Computed values

crystal, space group, functional, remark, total magnetic moment per atom [μB/atom]
Ca16BiSi7O31F, Cm, PBE0, -, 0.00
Ca7MnTaW7O32, P1, r2SCAN+U+rVV10, the magnetic order is undecided, 0.08